Calculated properties

[DFT-r2SCAN] monoclinic Ag₂HgGeSe₂S₂ [C2, #5]: E_f = -0.27 eV/atom